Calculated properties

TiCu4Po4 (P-43m) by DFT (r2SCAN) -> ΔHf -0.06 eV/atom